{"formula": "ordered Zr0.5Hf0.5O2", "sg": "P-4m2, No. 115", "case": "-1% biaxial strain in the (001) plane", "xc": "GGA-PBEsol", "(001) out-of-plane strain [%]": 0.451}
{"formula": "Sr2PbTi3O9", "sg": "P4/mmm", "case": "+1% biaxial strain in the (001) plane", "xc": "r2SCAN meta-GGA", "(001) out-of-plane strain [%]": -0.656}
{"formula": "NiAl2", "sg": "I4/mmm, No. 139", "case": "-1% biaxial strain in the (001) plane", "xc": "GGA-PBEsol", "(001) out-of-plane strain [%]": 1.479}
{"formula": "cassiterite (SnO2)", "case": "+1.5% biaxial strain in the (001) plane", "xc": "GGA-PBE", "(001) out-of-plane strain [%]": -0.959}
{"formula": "ordered Ta0.5Nb0.5Ru", "sg": "P4/mmm, No. 123", "case": "+2.25% biaxial strain in the (001) plane", "xc": "GGA-PBEsol", "(001) out-of-plane strain [%]": -2.545}
{"formula": "Sb4SeTe5", "sg": "R-3m", "case": "-2.25% biaxial strain in the (001) plane", "xc": "PBE+D3(BJ)", "(001) out-of-plane strain [%]": 2.358}
{"formula": "Cd2ZnS3", "sg": "I-4m2", "case": "+1.5% biaxial strain in the (001) plane", "xc": "GGA-PBE", "(001) out-of-plane strain [%]": -1.974}
{"formula": "PbZnO2", "sg": "P4/nmm, No. 129", "case": "+2% biaxial strain in the (001) plane", "xc": "GGA-PBEsol", "(001) out-of-plane strain [%]": -2.078}